* hexagonal La$_{2}$O$_{3}$, substitutional nickel on the lanthanum site (Ni$_{\mathrm{La}}$), chemical potentials referenced to the elemental phases: HSE (remark: a hybrid suits this metal reservoir poorly; not checked against measurements) midgap formation energy 6.35 eV, favoured charge state with the Fermi energy at the middle of the band gap -1 e, defect formation energy of the +3 charge state for E$_{F}$ at the valence band edge 4.12 eV, defect formation energy of the +2 charge state for E$_{F}$ at the valence band edge 4.94 eV, defect formation energy of the 0 charge state for E$_{F}$ at the valence band edge 7.53 eV, defect formation energy of the -1 charge state for E$_{F}$ at the valence band edge 8.98 eV
* Zn$_{2}$AuAg in #225, orientation-averaged, single crystal, diffuse surface scattering (p = 0): PBEsol + a Boltzmann size-effect model (remark: not checked against measurements; its bulk resistivity comes from a calculation that missed its lab check) 295 K resistivity of a square nanowire, 5 nm × 5 nm cross-section 22.6 micro-ohm cm, 295 K resistivity of a square nanowire, 10 nm × 10 nm cross-section 14.5 micro-ohm cm, 295 K resistivity of a square nanowire, 20 nm × 20 nm cross-section 10.3 micro-ohm cm, 295 K resistivity of a square nanowire, 50 nm × 50 nm cross-section 7.82 micro-ohm cm